Calculated properties

According to r²SCAN, 9R-BaGeO3 (R-3m) has a Debye temperature Θ$_{D}$ from the average sound velocity of 475.4 K. According to r²SCAN, ordered LiLuPdSn$_{0.5}$Si$_{0.5}$ (R3m) has a Debye temperature Θ$_{D}$ from the average sound velocity of 303.0 K. At the GGA-PBEsol level, CoInAl$_{2}$ (Cmcm) shows a Debye temperature Θ$_{D}$ from the average sound velocity of 346.0 K. At the GGA-PBEsol level, Ag$_{7}$Al (Fmmm) shows a Debye temperature Θ$_{D}$ from the average sound velocity of 232.1 K. At the GGA-PBEsol level, SrLa$_{2}$SnO$_{6}$ (R-3) shows a Debye temperature Θ$_{D}$ from the average sound velocity of 369.4 K. According to GGA-PBEsol, Ga4SbP3 (P63mc) has a Debye temperature Θ$_{D}$ from the average sound velocity of 367.0 K. According to PET-OMAD-S (machine-learned potential), Ta2MoSi2C5 (P3m1) (P3m1 order with 36% unlike pairs) has a Debye temperature Θ$_{D}$ from the average sound velocity of 444.8 K. At the GFN1-xTB (tight binding) level, B$_{4}$NP$_{2}$As (Pm) shows a Debye temperature Θ$_{D}$ from the average sound velocity of 790.9 K. According to r²SCAN, ordered Al$_{0.8}$Ga$_{0.2}$P (I-4) (fixed Al$_{4}$GaAs$_{5}$ cell) has a Debye temperature Θ$_{D}$ from the average sound velocity of 517.4 K. At the GGA-PBEsol level, AuInS$_{2}$ (P4$_{2}$/m) (remark: doubtful: it relaxed to a cell whose proportions differ from the given one's by over 8%) shows a Debye temperature Θ$_{D}$ from the average sound velocity of 102.7 K. At the GGA-PBEsol level, Ti$_{4}$MoCo (Cmmm) shows a Debye temperature Θ$_{D}$ from the average sound velocity of 398.0 K. According to WC, Sc$_{2}$HfIn (P4/mmm) has a Debye temperature Θ$_{D}$ from the average sound velocity of 293.8 K.